First-principles data

Compound & Space group & Functional & Ga–neighbour distance averaged over the 3 closest atoms [angstrom] & Al–neighbour distance averaged over the 3 closest atoms [angstrom] \\
\hline
monoclinic Ba3Sr3Ir3AlGa2 & Cm & PBEsol & 2.511 & 2.477 \\